DFT results

When AgMo6Se8 Chevrel phase (r2SCAN structure) is calculated with HSE06 + Boltzmann transport with a constant mean free path (remark: the same calculation in r2SCAN missed its lab check), the ordinary Hall coefficient R_0 at 295 K in a weak field parallel to a (negative for electron-like carriers) is 5.67 ×10⁻¹⁰ m³/C, the ordinary Hall coefficient R_0 in the low-field limit (T = 295 K, H ∥ c, negative for electrons) is 1.18 ×10⁻¹⁰ m³/C and the ordinary ⟨R_H⟩ (295 K, B → 0, orientation average) is 4.17 ×10⁻¹⁰ m³/C.
When K2Hg7 in P-3m1 (r2SCAN structure) is calculated with r2SCAN + Boltzmann transport with a constant relaxation time (remark: this method missed its lab check on Hall coefficients for a constant mean free path), the ordinary Hall coefficient R_0 at 295 K in a weak field parallel to a (negative for electron-like carriers) is -1.84 ×10⁻¹⁰ m³/C, the ordinary Hall coefficient R_0 in the low-field limit (T = 295 K, H ∥ c, negative for electrons) is 3.74 ×10⁻¹⁰ m³/C and the ordinary ⟨R_H⟩ (295 K, B → 0, orientation average) is 0.015 ×10⁻¹⁰ m³/C.